According to r2SCAN meta-GGA, Rh4TaSc3 (space group P4/mmm, No. 123) has a real part of the dielectric constant at a wavelength of 633 nm of -3.6 and an ε2 at 633 nm of 12.

According to r2SCAN meta-GGA, Au2YSi (space group Pnma, No. 62) has an ωp of 3.58 eV, an rms band velocity at the Fermi level of 5.62 ×10⁵ m/s, a product of electrical resistivity ρ and carrier mean free path λ of 22.3 ×10⁻¹⁶ Ω m², a minimum unscreened plasma frequency of 2.94 eV, a maximum plasma frequency of 4.56 eV and a ρ0λ along the best axis of 13.2 ×10⁻¹⁶ Ω m².